Q: What does r²SCAN+rVV10 give for ordered AgInSe₀.₅S₁.₅ (space group C2) (elements: S and Se)?
A: The formation energy E_f of the most favorable S–Se swap defect is 0.00 eV.